1. H_i defect in amorphous In-Zn oxide, cation ratio In:Zn = 1:5, site mean: HISS (remark: a learned potential made the glass; not checked against measurements; only 9 of 24 sites gave a value; a larger cell would probably lower r2SCAN's barrier at most sites) lowest saddle-point energy relative to the metal-bound H state for a single hop to a hydroxyl, q = -1 1.31 eV
2. an O vacancy with added NH near the interface of amorphous SiO2 on amorphous InGaZnO4, 1.2 Å into the amorphous InGaZnO4 from interface 2: HSE06 hybrid DFT (remark: one site in one model; includes a wider rearrangement of the stack; a lower structure may be missing; not checked against measurements) passivation energy relative to N2 and H2 molecular reservoirs (negative = exothermic), EF at midgap of amorphous InGaZnO4 0.48 eV, NH3 passivation energy with H2 as by-product, negative when exothermic, Fermi level mid-gap in amorphous InGaZnO4 1.59 eV
3. GaAs (F-43m) with Se on 3.7% of the As sites (8.1×10²⁰ cm⁻³), periodic array of neutral dopants, at the undoped r2SCAN lattice, no spin-orbit coupling: LAK on r2SCAN geometries (remark: not checked against measurements) EF − EC (rigid-band approximation, undoped host at the same electron concentration) 0.620 eV, density of states at EF with the host bands unperturbed and EF shifted to give the same electron concentration 5.5e+21 per eV per cm³
4. hydroxylated α-Al2O3(0001), with 15.3 bridging OH per nm², Ti atom (in Cl3Ti; bonded to 3 Cl, and to 3 O of the surface) of the adsorbed product of the step O-H* + TiCl4 → O-TiCl3* + HCl, coverage 0.73 per nm²: r2SCAN+rVV10 (remark: the product may have lower forms) shortest Ti–Cl bond length 2.27 Å, longest Ti–Cl bond 2.34 Å, d_min(Ti_ads–O_surf) 1.82 Å, largest Ti(adsorbate)–O(surface) bond distance 2.20 Å, height h above the top non-H atom of the adsorbate-free slab 1.5 Å
5. Nb [Im-3m], Ag on Nb's site next to a vacancy of Nb, in the lowest form on its migration path: RPBE (remark: a rival form or path lies close; the same calculation in PBEsol missed its lab check) relaxation volume ΔV_rel -7.8 Å^3
6. low quartz (SiO2), Ag_i, spin magnetic moments of 0 and 1 μB in charge states +1 and 0, respectively: DD-r2SCAN (remark: one charge is never the lowest (negative U); such values missed their lab check) reorganisation energy λ for q = +1, starting at the q = 0 equilibrium geometry 2.64 eV, reorganisation energy λ for q = 0, starting at the q = +1 equilibrium geometry 1.39 eV
7. dipolar dissociation (DD) channel e⁻ + SiH(OH) → [OH]⁻ + [SiH]⁺ + e⁻ (gas phase): ωB97M-V//ωB97X-D3(BJ) (remark: not checked against measurements) 0 K thermochemical threshold energy 11.20 eV
8. *WOCl2 → *WCl2 + *O on t-WSi2(112) (tetragonal phase, Si-terminated): harmonic transition-state theory on rev-vdW-DF2 (remark: this method missed its lab check on barriers; the surface itself rearranges) log10 kb (s⁻¹ per site, unit coverages) at 300 °C 2.4